Calculated properties

Task: estimate the r2SCAN+rVV10//rev-vdW-DF2 result for the reaction Ru(CH3)Cp(CO)* → Ru(CH3)(CO)* + (Cp)* on Ru(0001) (remark: this method puts whole depositions too far uphill).
Answer: reaction energy (each species adsorbed separately) -0.64 eV

Q: What does rev-vdW-DF2 give for Mo(CH3)Cl3(a) → MoCl3(a) + CH3(a) on the molybdenum (110) surface (remark: this method puts whole depositions too far uphill; a bond is so stretched that an adsorbate may be little more than its pieces)?
A: The reaction energy (each species adsorbed separately) is 0.21 eV.